First-principles data

1. InGaZnO4 (amorphous, quench rate = 270 K/ps), In atom (neighbours O at 2.04, 2.06, 2.08 and 2.14 Å; nearest metal Ga at 2.87 Å; 2.43 Å from the defect) at an O vacancy (charge +2; the missing O was bonded to 2 In and 1 Ga; nearest metals Ga at 1.9 Å, In at 2.4 Å, In at 2.6 Å, Ga at 3.5 Å and Ga at 3.5 Å): r2SCAN ΔSCF (remark: not checked against measurements; a learned potential made the glass; without the cell's charged background, about 0.2 eV higher per unit of positive charge) In 3d core-level shift (CLS) from the mean In binding energy in the pristine film 0.37 eV